Calculated properties

We ran DFT-PBEsol on an isolated Ta adatom at the B-type step (triangular microfacet) on Pt(111) (remark: the same calculation in r2SCAN+rVV10 missed its lab check on barriers; the adatom is metastable, as it's lower once it enters or rearranges the surface; a lower route may have been missed) and found that its activation energy for hopping down over the step edge, starting at the upper edge is 1.098 eV.
We ran RPBE on an isolated Al adatom at the B-type step (triangular microfacet) on Hf(0001) (remark: the same calculation in r2SCAN+rVV10 missed its lab check on barriers; the program warned about an electronic state) and found that its activation energy for hopping down over the step edge, starting at the upper edge is 0.924 eV and its Eex for descent of the step (from the upper edge) is 0.213 eV.